Within DFT (PBE), B2 AlCo (Pm-3m) (remark: doubtful) is found to have a mean atomic volume of 11.6 A^3/atom.

Within PET-OMAD-S (machine-learned potential), trigonal SnSi2Ge3 (P3m1) is found to have a mean atomic volume of 23.5 A^3/atom.